Simulation summary

Calculations on an O atom (bonded to 1 In, 1 Ga and 2 Zn; 3.33 Å from the defect) at interstitial H (charge -1; as H on metal; nearest metals Zn at 1.7 Å, Zn at 1.7 Å, In at 2.6 Å, Ga at 3.3 Å and Zn at 3.3 Å) in amorphous InGaZnO4 with HSE06 on r2SCAN geometries (remark: such values missed their lab check; a learned potential made the glass; usually not the lowest form at this charge) yield a quadrupole coupling C_Q of ¹⁷O of 2.18 MHz.